At the r2SCAN level, monoclinic Cu2Co8Ni intermetallic [No. 12] shows a mean bond length at the Cu site for 12-fold coordination of 2.511 Å.